{"compound": "acid dissociation [Ce(C2H4NO2)(H2O)7]²⁺ ⇌ [Ce(C2H4NO2)(OH)(H2O)5]⁺ + H2O + H⁺ in water", "system": "ligand, in any protonation state: glycinate", "method": "ωB97M-V/C-PCM//B3LYP-D4 with no outer waters and a literature proton hydration energy", "remark": "the same calculation in ωB97M-V/SMD missed its lab check", "pK_a at 25 °C": 3.9}
{"compound": "dissociation step [Zn(C2HO4)(H2O)4]⁺ = [Zn(C2O4)(H2O)4] + H⁺ (aqueous)", "system": "ligand, in any protonation state: oxalate", "method": "ωB97M-V/C-PCM//B3LYP-D4 with no outer waters and a literature proton hydration energy", "remark": "the same calculation in ωB97M-V/SMD missed its lab check", "pK_a at 25 °C": -0.2}